DFT results

* Hf₄Fe (space group I4/m, No. 87): LDA+SOC electronic density of states near the Fermi level (within about 0.2 eV) 1.183 states/eV per atom, max. atomic spin moment ms 0.263 μ_B, maximum absolute m_orb over all atomic sites 0.007 μ_B
* Mg₄IrPdIn₂(112̄0) surface (space group P6̄m2, No. 187), 6.9 Å film: DFT (LDA) (remark: doubtful) electronic density of states near the Fermi level (within about 0.2 eV) 0.590 states/eV per atom
* Zr2Ta2Rh (space group I4/mmm), (101) surface, 13.0 Å film: r²SCAN-L electronic density of states near the Fermi level (within about 0.2 eV) 0.965 states/eV per atom
* NbGa(001) surface (space group I4₁/amd, No. 141), 4.9 Å film: DFT-HSE06 electronic density of states near the Fermi level (within about 0.2 eV) 0.269 states/eV per atom
* CaZr5N6, (010) film, about 15 Å thick ({110} on the underlying cubic axes), with O for the outermost N: DFT-r2SCAN electronic density of states near the Fermi level (within about 0.2 eV) 0.414 states/eV per atom
* HfTiMo2N4 (space group C2/m), (010) surface, 7.2 Å film: DFT-HSE06 electronic density of states near the Fermi level (within about 0.2 eV) 0.313 states/eV per atom
* CrAl₂(001) surface (space group I4₁/amd, No. 141), 17.3 Å film: DFT-PBEsol electronic density of states near the Fermi level (within about 0.2 eV) 0.645 states/eV per atom, spin polarization P close to the Fermi level 27.73 %, max. atomic spin moment ms 2.823 μ_B
* CaNiAsN(100) surface (space group P4/nmm, No. 129), 7.3 Å film: rVV10 electronic density of states near the Fermi level (within about 0.2 eV) 0.517 states/eV per atom
* HfVGa (space group P4/nmm), (100) surface, 3.7 Å film: DFT-r2SCAN electronic density of states near the Fermi level (within about 0.2 eV) 1.231 states/eV per atom
* La6PS5 (space group C2/m), (010) surface, 6.2 Å film: DFT-r2SCAN (remark: doubtful) electronic density of states near the Fermi level (within about 0.2 eV) 0.400 states/eV per atom
* Ni2Ga2Al (space group P-3m1): HISS+SOC electronic density of states near the Fermi level (within about 0.2 eV) 0.204 states/eV per atom
* Pt₂Cu, slab model of the (0001) surface, about 13 Å thick, with Ni for the outermost Pt: PBEsol+SOC electronic density of states near the Fermi level (within about 0.2 eV) 1.444 states/eV per atom, max. atomic spin moment ms 0.579 μ_B, maximum absolute m_orb over all atomic sites 0.073 μ_B
* Sr₃PdCu, slab model of the (010) surface, about 8 Å thick (on the ordered crystal's own axes): MS-PBEl electronic density of states near the Fermi level (within about 0.2 eV) 0.625 states/eV per atom
* YCoRuGe₂(100) surface (space group I4̄m2, No. 119), 6.1 Å film: DFT-PBEsol electronic density of states near the Fermi level (within about 0.2 eV) 0.934 states/eV per atom
* NbRh3 (space group Pm-3m), (111) surface, 11.1 Å film: DFT (LDA) electronic density of states near the Fermi level (within about 0.2 eV) 0.896 states/eV per atom
* α-HfSb₂(010) surface, 3.7 Å film: HISS (remark: doubtful) electronic density of states near the Fermi level (within about 0.2 eV) 0.498 states/eV per atom
* Sc₂HfGe₂ (space group P4/mbm, No. 127): DFT-PBEsol electronic density of states near the Fermi level (within about 0.2 eV) 0.913 states/eV per atom, VRH shear modulus G 67.74 GPa, Hill-averaged Young's modulus 166.4 GPa, elastic modulus C11 219.0 GPa, elastic modulus C12 52.47 GPa, elastic modulus C13 64.95 GPa
* ZrAuIn(112̄0) surface (space group P6₃mc, No. 186), 6.9 Å film: DFT-PBEsol electronic density of states near the Fermi level (within about 0.2 eV) 0.938 states/eV per atom
* NbPtSi(001) surface (space group Pnma, No. 62), 11.0 Å film: DFT-PBEsol electronic density of states near the Fermi level (within about 0.2 eV) 0.671 states/eV per atom
* YPd2Sn (space group P63/mmc), (10-10) surface, 3.9 Å film: HISS (remark: doubtful) electronic density of states near the Fermi level (within about 0.2 eV) 0.330 states/eV per atom
* Fe₂Co₂Al₇(010) surface (space group C2/m, No. 12), 3.7 Å film: HSE03 electronic density of states near the Fermi level (within about 0.2 eV) 0.382 states/eV per atom, spin polarization P close to the Fermi level 8.16 %, max. atomic spin moment ms 2.637 μ_B
* BaLa₂Co(112̄0) surface (space group P3̄m1, No. 164), 8.1 Å film: DFT-r2SCAN electronic density of states near the Fermi level (within about 0.2 eV) 1.160 states/eV per atom
* ZrIrGa₂(001) surface (space group Cmcm, No. 63), 12.8 Å film: r²SCAN+rVV10 (remark: doubtful) electronic density of states near the Fermi level (within about 0.2 eV) 0.269 states/eV per atom
* SrMgAu(001) surface (space group Pnma, No. 62), 17.8 Å film: DFT (LDA) electronic density of states near the Fermi level (within about 0.2 eV) 0.544 states/eV per atom